Simulation summary

* initially bare Mo(110), then modified (added S: 14.3 per nm²), recoil ejection of S from the surface, kick along the outward normal to the S atom, which has 1 S-Mo bond to the surface and is outermost, 0.84 nm² cell at 0 K, one trajectory after a recoil of 6.231 eV: r²SCAN molecular dynamics site-projected magnetic moment of the S (atomic spheres) at 127.18 fs 1.01 Bohr magnetons